DFT results

HSE06 hybrid DFT gives interstitial C near the interface of Al2O3 on 4H-SiC(0001) (2.8 Å into the amorphous Al2O3 from interface 1, the Si face, (0001), of 4H-SiC against Al2O3, bonded to 1 Al + 2 O at charge +2, bonded to 2 Al + 1 H + 1 O at charge -2) (remark: one site in one model; its rebonding leaves an atom further out short of a bond; the defect moves or rebonds away from this site; this method missed its lab check) a vertical level above valence band of 4H-SiC (charge -1 to 0) of 0.89 eV, a relaxation energy after the vertical transition (charge -1 to 0) of 0.98 eV and a mass-weighted displacement ΔQ between the charge states (0/-1) of 2.2 amu^½ Å. HSE06 hybrid DFT predicts that O_C near the interface of SiO2 with the polar (0001) and (000-1) faces of 4H-SiC (in 4H-SiC at a depth of 0.5 Å from its Si-face (0001) interface with SiO2 (no. 1), 4 Si in the site's first shell) (remark: one site in one model; its depth differs with its charge; this method missed its lab check) has a vertical level above valence band of 4H-SiC (charge +2 to +1) of 2.36 eV, a relaxation energy after the vertical transition (charge +2 to +1) of 0.86 eV, a vertical level above valence band of 4H-SiC (charge +1 to +2) of 0.41 eV, a relaxation energy after the vertical transition (charge +1 to +2) of 1.08 eV and a mass-weighted displacement ΔQ between the charge states (+2/+1) of 2.6 amu^½ Å.